First-principles data

When hydrogen at an interstitial site (Hᵢ) in Cd₄Te₃Se in R3m, #160 is calculated with HSE06, the (+/0) defect level above the top of the valence band is 1.18 eV, the (+/0) defect level below the bottom of the conduction band is 0.01 eV, the (0/−) defect level above the top of the valence band is 1.19 eV and the (0/−) defect level below the bottom of the conduction band is 0.00 eV.

When F on O's site in Ca6HfO8 in Fm-3m (site 24e at 0.22 0 0) is calculated with HSE06 (remark: further charges may be stable), the (+/0) defect level above the top of the valence band is 5.77 eV and the (+/0) defect level below the bottom of the conduction band is 0.08 eV.